Formula; System; Functional; Remark; Result
Hf0.5Zr0.5O2 (Pca2₁); (001)-oriented film at +3% epitaxial strain, biaxial, one Hf16Zr16O64 special quasirandom structure, uniform switching in which polar layers become spacers and vice versa; HSE06 on r²SCAN+rVV10 geometries; "not checked against measurements; the path passes a structure below both polar states; may be too low, as this method's own top may lie elsewhere"; switching barrier 1.1 meV per formula unit
AlN (wurtzite, P6_3mc); (0001) film, +2% biaxial strain, lowest-barrier unconstrained switching path found, 48 f.u.; DFT (PBEsol); not checked against measurements; switching barrier 84.0 meV per formula unit
wurtzite GaN with Zn on 8.33% of the cation sites and Zr on 8.33% of the cation sites; stress-free, one quasi-random Ga40Zn4Zr4N48 cell, lowest unconstrained path found for polarization reversal in 48 formula units; DFT (LDA); not checked against measurements; switching barrier 107.7 meV per formula unit
polar Pca2₁ phase of Hf0.5Zr0.5O2 with 6.25 cat.% Gd and compensating vacancies on 1.56% of O sites; (111)-oriented film at -3% epitaxial strain, biaxial, one Hf15Zr15Gd2O63 special quasirandom structure, uniform switching in which polar layers become spacers and vice versa; DFT (r2SCAN); not checked against measurements; "switching barrier 34.7 meV per formula unit; energy of the reversed state relative to the start, with the dopants left in place 22.1 meV per formula unit; spontaneous polarization (half the charge switched along c) 51.2 μC/cm²"
wurtzite AlN with Zn on 8.33% of the cation sites and Si on 8.33% of the cation sites; (0001) film at +1% biaxial strain, one quasi-random Al40Zn4Si4N48 cell, lowest unconstrained path found for polarization reversal in 48 formula units; r²SCAN+rVV10; not checked against measurements; switching barrier 86.1 meV per formula unit
defective WZ Zn0.67Mg0.33O with an uncompensated vacancy fraction of 2.08% on the O sublattice; fully relaxed, one Zn32Mg16O47 SQS, uniform switching through the layered hexagonal (P6_3/mmc) structure; DFT (LDA); not checked against measurements; "switching barrier 58.0 meV per formula unit; energy of the reversed state relative to the start, with the dopants left in place 0.2 meV per formula unit; spontaneous polarization (half the charge switched along c) 85.4 μC/cm²"
wurtzite AlN with Dy on 16.7% of the cation sites; stress-free, one quasi-random Al40Dy8N48 cell, uniform polarization reversal through the layered hexagonal structure; HSE06 on r²SCAN+rVV10 geometries; not checked against measurements; switching barrier 247.2 meV per formula unit
wurtzite AlN with Ca on 8.33% of the cation sites and Si on 8.33% of the cation sites; (0001) film at 0% biaxial strain, one quasi-random Al40Ca4Si4N48 cell, lowest unconstrained path found for polarization reversal in 48 formula units; DFT (r2SCAN); not checked against measurements; switching barrier 77.3 meV per formula unit
polar Pca2₁ phase of ZrO2 with 3.12 cat.% Ba and compensating vacancies on 1.56% of O sites; Zr31BaO63 SQS (one configuration), (111) film strained biaxially by +2%, collective polarization reversal, anions crossing the cation planes, Pbcm-mediated; DFT (PBEsol); not checked against measurements; "switching barrier 140.4 meV per formula unit; energy of the reversed state relative to the start, with the dopants left in place 1.7 meV per formula unit; spontaneous polarization (half the charge switched along c) 67.7 μC/cm²"
wurtzite GaN in which Be replaces 8.33% of the cations and O replaces 8.33% of the anions; 0 GPa, one Ga44Be4N44O4 quasirandom supercell, lowest of the unconstrained ferroelectric switching paths found, 48 formula units; DFT (LDA); not checked against measurements; switching barrier 114.4 meV per formula unit
polar Pca2₁ phase of HfO2 with 6.25 cat.% Co and compensating vacancies on 3.12% of O sites; all stresses relaxed to zero, one SQS model Hf30Co2O62, homogeneous (not domain-wall) switching with polar and spacer layers swapped; DFT (PBEsol); not checked against measurements; "switching barrier 69.1 meV per formula unit; energy of the reversed state relative to the start, with the dopants left in place 42.3 meV per formula unit; spontaneous polarization (half the charge switched along c) 48.3 μC/cm²"
polar orthorhombic (Pca21) ZrO2 with Ce on 6.25% of the cation sites; (111)-oriented film at +2% epitaxial strain, biaxial, one Zr30Ce2O64 special quasirandom structure, uniform switching in which polar layers become spacers and vice versa; DFT (LDA); not checked against measurements; "switching barrier 17.6 meV per formula unit; energy of the reversed state relative to the start, with the dopants left in place 0.0 meV per formula unit; spontaneous polarization (half the charge switched along c) 48.3 μC/cm²"